Simulation summary

Formula & System & Functional & Remark & Result \\
\hline
thermal ALD of TaSi2 on Si-terminated TaSi2(10-12) from Ta((CH3)3CN)(N(CH3)2)3, then Si2Cl6, then H2 & doses: 10 Pa for 2 s then 100 Pa for 10 s then 100 Pa for 10 s, with 5 s purges & a mean-field microkinetic model on optB88-vdW//rev-vdW-DF2 (worse than guessing on published processes) & this model missed its lab check; growth from the precursor alone may be false; the model has no sink for the precursor's carbon, so any that stays limits growth; some by-products' volatility is assumed; saturation is unsure, as dense layers rebuild the surface; no growth of TaSi2, with solid Si3N4 favoured; that may be false, as this functional puts deposition too far uphill; not yet steady & net Si loading per cycle at T = 200 °C 0.0075 atoms/nm²; net Ta loading per cycle at T = 200 °C 0.00 atoms/nm² \\
thermal ALD of TiSi2 on Si-terminated C54-TiSi2(111) from TiCpCl3, then SiCl4, then H2 & doses: 10 Pa for 2 s then 100 Pa for 10 s then 100 Pa for 10 s, with 5 s purges & a mean-field microkinetic model on optB88-vdW//rev-vdW-DF2 (worse than guessing on published processes) & this model missed its lab check; the model has no sink for the precursor's carbon, so any that stays limits growth; saturation is unsure, as dense layers rebuild the surface; no growth of TiSi2, with solid SiC favoured; that may be false, as this functional puts deposition too far uphill; not yet steady & net Si loading per cycle at T = 400 °C 0.00 atoms/nm²; net Ti loading per cycle at T = 400 °C -0.015 atoms/nm² \\
thermal ALD of WSi2 on Si-terminated tetragonal WSi2(112) from W((CH3)3CN)2(N(CH3)2)2, then SiH3Cl & doses: 10 Pa for 2 s then 100 Pa for 10 s, with 5 s purges & a mean-field microkinetic model on optB88-vdW//rev-vdW-DF2 (worse than guessing on published processes) & this model missed its lab check; growth from the precursor alone may be false; the model has no sink for the precursor's carbon, so any that stays limits growth; saturation is unsure, as dense layers rebuild the surface; no growth of WSi2, with solid Si3N4 favoured; that may be false, as this functional puts deposition too far uphill & net Si loading per cycle at T = 100 °C 0.00 atoms/nm²; net W loading per cycle at T = 100 °C 0.00 atoms/nm²; net Si loading per cycle at T = 400 °C 0.00 atoms/nm²; net W loading per cycle at T = 400 °C 0.00 atoms/nm² \\
thermal ALD TiSi (substrate: TiSi(210) with b < c < a, termination: Si, pulse order: TiCl$_{4}$, SiH$_{3}$Cl) & doses: 10 Pa for 2 s then 100 Pa for 10 s, with 5 s purges & a mean-field microkinetic model on r2SCAN+rVV10//rev-vdW-DF2 (worse than guessing on published processes) & this model missed its lab check; no growth of TiSi; that may be false, as this functional puts deposition too far uphill & net Si loading per cycle at T = 100 °C 0.00 atoms/nm²; net Ti loading per cycle at T = 100 °C 0.00 atoms/nm²; net Si loading per cycle at T = 200 °C 0.00 atoms/nm²; net Ti loading per cycle at T = 200 °C 0.00 atoms/nm²; net Si loading per cycle at T = 300 °C 0.00 atoms/nm²; net Ti loading per cycle at T = 300 °C 0.00 atoms/nm² \\